First-principles data

With PBE, we obtain for Co6Dy3Ga2 (space group Im-3m) a ΔHf of -0.3 eV atom⁻¹.
With PBEsol, we obtain for CsKAgInCl6 (space group P42/mmc) an average volume per atom of 28 Å³/atom.
With r²SCAN, we obtain for ordered InP0.2As0.8 (space group R3m) an average volume per atom of 28 Å³/atom.
With PW91, we obtain for MoN2Ti (space group P-3m1) (remark: doubtful: it includes the strain energy of another functional's geometry) a ΔHf of -1.0 eV atom⁻¹.
With PBEsol+D3(BJ), we obtain for BiS3Sb (space group Cm) a computed lowest direct bandgap of 0.579 eV.
With LDA, we obtain for AgIn (space group P4/mmm) (biaxially strained by +3.6% in the (001) plane, cell otherwise fixed) a softest optical mode frequency at q = 0 (negative if unstable) of 65.20 1/cm.
Calculations on ordered Ge0.125Si0.875C (space group P3m1) with GFN1-xTB (tight binding) yield an average volume per atom of 11 Å³/atom.
With PBE, we obtain for Pb2S6ScTa (space group Pmma) a ΔE relative to the C2/m configuration of 12.55 meV per atom and a directional harmonic mean hole mass ⟨1/mh*⟩⁻¹ of 0.891 m_0.
Calculations on INi8P (space group P-4) with PBE (remark: doubtful) yield an electronic DOS in a window of about ±0.2 eV centered on the Fermi energy of 0.751 states/eV per atom.
With rigid-ion Morse (force field), we obtain for ordered ZrGe0.5Si0.5O4 (space group I-4) (-2.4% uniaxial strain parallel to [110]) a ΔE vs. the undeformed cell of 6.992 meV per atom and a uniaxial tensile stress (negative in compression) of -9.159 GPa.
Calculations on Ag3Na5O4 (space group I4/mmm) with optB88-vdW yield a ΔHf of -1.1 eV atom⁻¹.
With revPBE, we obtain for CuGeSb2Te5 (space group P3m1) a computed energy band gap of 0.0 eV.